Simulation summary

Q: What does hybrid DFT (HSE06) give for RbAgBi2Br8 [P-1]?
A: The computed band gap of the monolayer is 2.77 eV.

Task: estimate the DFT (r2SCAN) result for a random alloy of In0.75Ga0.25N [P63mc].
Answer: ⟨dNN(In–N)⟩ 2.16 Å and ⟨dNN(Ga–N)⟩ 1.98 Å

Q: What does hybrid DFT (HSE06) give for the (001) face of orthorhombic BiSbS3 [Pnma] (S termination above Sb, from the bulk band edges)?
A: The conduction band minimum below the vacuum level is 4.17 eV.

Task: estimate the hybrid DFT (HSE06) result for the (001) face of tetragonal Hg2GeSiP4 [I-4] (half a layer of P termination above HgSi, from the bulk band edges).
Answer: VBM depth below vacuum 5.65 eV

Task: estimate the r2SCAN+U result for the (011) face of triclinic NiIn(BO3)2 [P-1] (O termination above O and NiInB2O2, from the bulk band edges).
Answer: VBM depth below vacuum 7.63 eV

Task: estimate the r2SCAN+rVV10 with HSE06 band edges result for the Ag vacancy in trigonal AgGaP2Se6 [P-31c] (under the most favorable growth conditions for the defect) (remark: further charges may be stable).
Answer: formation energy with the Fermi level at midgap 0.11 eV

Task: estimate the hybrid DFT (HSE06) result for a pair made of the Te vacancy and interstitial H in ZnTe (zinc telluride) (remark: v_Te–H_i can rearrange into a lower defect; shallow levels aren't counted).
Answer: max. stable charge state 1 e

Task: estimate the r2SCAN+rVV10 result for the (101) surface of Tl6SCl4 [P4/mnc] (ending in Cl over Tl).
Answer: isotropic surface stress f (tensile positive) 0.0 N/m

Task: estimate the r2SCAN+rVV10 result for UH8C14O6 [C2/m].
Answer: energy of exfoliation 13.0 meV/Å², exfoliation energy per atom 34 meV atom⁻¹, single-layer ionization energy (IE) 6.64 eV and 1L electron affinity 4.35 eV

Task: estimate the DFT (r2SCAN) result for a dilute Ru solute in Ti2AlN [P63/mmc] (remark: it replaces Al).
Answer: E_sol at the solubility limit 0.99 eV and misfit volume ΔV -2.0 Å³ per solute atom

Q: What does DFT (r2SCAN) give for the (001) face of orthorhombic CaAl2Se2S2 [Cccm] (half a layer of Ca termination above Se)?
A: The surface energy per unit area is 0.38 J m⁻².

Q: What does r2SCAN with HSE06 band edges give for the Al vacancy in rhombohedral Zn3GaAlSe6 [R3] (under the most favorable growth conditions for the defect)?
A: The formation energy with the Fermi level at midgap is 1.56 eV.

Task: estimate the DFT (r2SCAN) result for Sn migration by the vacancy mechanism in HfO2 [Pca21] (polar orthorhombic, on Hf's site, paired with a vacancy of Hf, charge -4) (remark: The r2SCAN search in the smaller supercell gave a path whose top lies 0.5 eV above this path's highest saddle in that same cell; The r2SCAN search in 96 sites also met a path whose top is at only about 2.2 eV).
Answer: ΔEm ([0 0 1] direction) 2.45 eV, highest solute-jump saddle-point energy Esp 2.45 eV, upper limit of the migration energy within the (0 1 0) plane 2.65 eV and activation barrier for 3D migration (upper bound) 4.01 eV

Q: What does r2SCAN with HSE06 band edges give for F substituting for O in rhombohedral ordered Ba0.5Sr0.5O [R-3m]?
A: The ε(+1/0) − Ev is 3.99 eV and the Ec − ε(+1/0) is 0.01 eV.

Q: What does r2SCAN+rVV10 give for the (011) surface of Pb6O4(BO3)(NO3) [Pmmn] (ending in O over O)?
A: The surface energy per unit area is 0.50 J m⁻².

Q: What does r2SCAN+rVV10 with HSE06 band edges give for P on Si's site in stannite Cu2HgSiTe4 [I-42m]?
A: The ZPL (h⁺ capture at q = 0) is 0.58 eV, the relaxation energy E_rel (hole capture, initial charge 0) is 0.13 eV, the mean energy of the phonons coupled to hole capture by a centre of charge 0 is 12 meV, the lower-bound Huang-Rhys factor for capture of a hole by the defect with charge 0 is 10.6, the classical barrier ΔEb for non-radiative hole capture in the 0 charge state is 0.40 eV and the PL peak position for radiative hole capture by the 0 charge state is 0.45 eV.